{"formula": "SiH2(NHtBu)2 adsorbed on α-cristobalite SiO2(101) with 4.9 Si-CH3 per nm²", "case": "associative (non-dissociative) adsorption at 0.61 nm⁻²", "xc": "r²SCAN+rVV10", "net Bader charge on the adsorbate [e]": 0.02, "vacuum level shift on adsorption [eV]": -0.03}
{"formula": "SiMe4 adsorbed on fluorinated monoclinic HfO2(001), with 7.6 bridging F per nm²", "case": "associative (non-dissociative) adsorption at 0.95 nm⁻²", "xc": "ωB97M-V//r²SCAN+rVV10", "remark": "not checked against measurements; one of several forms of this termination; the surface is metastable, as it has a lower form", "adsorption energy (negative if bound) [eV]": -0.66}
{"formula": "bond scission of adsorbed CHOH that gives COH* and H* on ruthenium (101̄5)", "xc": "harmonic transition-state theory on rev-vdW-DF2", "remark": "this method missed its lab check on barriers", "log10 of the forward rate constant in s⁻¹ (200 °C)": 10.4, "log10 of the forward rate constant in s⁻¹ (300 °C)": 10.9, "log10 of the forward rate constant in s⁻¹ (400 °C)": 11.2, "log10 of the backward rate constant in s⁻¹ (300 °C, per site at unit coverages)": 4.8}
{"formula": "bond scission of adsorbed HCOOH that gives HCOO* and H* on tungsten (110)", "xc": "rev-vdW-DF2", "remark": "not checked against measurements", "reaction energy (each species adsorbed separately) [eV]": -1.09}
{"formula": "amorphous InGaZnO₄", "case": "O atom (bonded to 3 In and 1 Zn; 2.80 Å from the defect) at an O vacancy holding two H (charge 0; as two H on metals; the missing O was bonded to 2 Ga and 1 Zn; nearest metals Ga at 1.7 Å, Ga at 1.9 Å, Zn at 2.0 Å, Zn at 3.8 Å and In at 3.9 Å)", "xc": "r2SCAN meta-GGA", "remark": "not checked against measurements; a learned potential made the glass; with the core hole its sign may differ", "initial-state O 1s binding-energy shift (relative to its element's mean in the defect-free film) [eV]": 0.20, "initial-state O 1s binding-energy shift (relative to the same atom without the defect) [eV]": -0.09}
{"formula": "amorphous GaZnO_x (Ga/Zn = 2/1)", "case": "Zn atom (bonded to 4 O; 2.79 Å from the defect) at an O vacancy holding two H (charge 0; as two H on metals; the missing O was bonded to 3 Ga; nearest metals Ga at 1.9 Å, Ga at 2.0 Å, Ga at 2.4 Å, Ga at 3.3 Å and Ga at 3.4 Å)", "xc": "r2SCAN meta-GGA", "remark": "such values missed their lab check; a learned potential made the glass", "quadrupole coupling C_Q of ⁶⁷Zn [MHz]": -13.8, "field-gradient asymmetry η": 0.62}
{"formula": "SiSiSi adsorbed on the Mo (110) facet", "xc": "optB88-vdW//rev-vdW-DF2", "remark": "the same calculation in rev-vdW-DF2 missed its lab check", "formation energy (against SiH4(g) and H2(g)) [eV]": -2.96}
{"formula": "w-AlN", "case": "platinum-on-aluminum substitution, neutral charge state, spin magnetic moment 3 μB", "xc": "DFT (PBEsol)", "distance from Pt to N (the 4 nearest N) [Å]": 2.09, "stretching force constant between Pt and N (the 4 nearest N) [eV/Å²]": 6.9}
{"formula": "hydrolytic Si–N scission by liquid H2O in a Si(NH₂)F₂-NHSiH₃ cluster representing silicon nitride", "case": "pure water, 3 explicit water molecules added, via the associative pathway", "xc": "PBE0-D3(BJ)/SMD//B3LYP-D4", "remark": "this method missed its lab check", "Gibbs energy of the reactant complex relative to the separated reactants (25 °C) [kJ/mol]": 17.5, "Gibbs energy of the first transition state relative to the separated reactants (Si-O forms, 25 °C) [kJ/mol]": 36.1, "Gibbs energy of the first intermediate relative to the separated reactants (adduct, 25 °C) [kJ/mol]": 21.8, "Gibbs energy of the second transition state relative to the separated reactants (H transfer, 25 °C) [kJ/mol]": 34.2, "Gibbs energy of the second intermediate relative to the separated reactants (adduct, 25 °C) [kJ/mol]": 30.3, "Gibbs energy of the third intermediate relative to the separated reactants (adduct, 25 °C) [kJ/mol]": -33.3}
{"formula": "hydroxylated monoclinic ZrO₂ (1̄11) facet with 4.5 μ-OH groups per nm²", "case": "S atom (in CH3O3S; bonded to 3 O and C) of reacted MeSO3H (split into CH3O3S (on Zr) and H (on O)), at a coverage of 0.75/nm²", "xc": "r²SCAN on r²SCAN+rVV10 geometries", "remark": "other products may be lower", "Bader charge of S (ground state) [e]": 3.22, "Bader charge of S (with the core hole, counting its charge) [e]": 2.37, "adsorbate's gain of Bader electrons with the core hole (which overstates the charge transfer)": 0.16}